DFT results

BiScKr2F6 [Fm-3m], gap: HSE06, wavelength: 193, thickness: 500
functional: r2SCAN with independent particles and HSE06's gap, at 193 nm
refractive index at 193 nm (for photon energies below the direct gap): 2.02
Δn at 193 nm (for hν < direct Eg): 0.000